Calculated properties

Calculations on the gas-phase reaction Al(tBu)3 + NH3 → Al(tBu)2(NH2) + isobutane with r²SCAN-D4//PBE0-D3(BJ) (remark: not checked against measurements) yield a reaction enthalpy at 298 K of -135.1 kJ/mol.

With r²SCAN+rVV10//PBE0-D3(BJ), we obtain for the gas-phase reaction CH3CHCCCH2 → CH2CHCCCH2 + H a reaction enthalpy at 298 K of 307.0 kJ/mol.